| formula | symmetry | method | largest spin moment within a sphere [μB] |
|---|---|---|---|
| VCoGa | P63/mmc | DFT (r2SCAN) | 0.62 |
| triclinic Ca3Fe4V6O24 (calcium iron vanadium oxide) | P-1 | r2SCAN+U | 3.98 |
| orthorhombic TiTaO4 (titanium tantalum oxide) | Cmmm | r2SCAN+U | 0.69 |
| tetragonal MgFe(SeO4)2 | I-4m2 | r2SCAN+U | 3.56 |
| tetragonal intermetallic Mg2TiAu3 | P4/mmm | DFT (r2SCAN) | 0.80 |
| triclinic CsCuFeF6 (cesium copper iron fluoride) | P-1 | r2SCAN+U | 4.05 |
| YMnZn11 | C2/m | DFT (r2SCAN) | 3.61 |
| Cr2GeVS6 | R3 | DFT (r2SCAN) | 2.68 |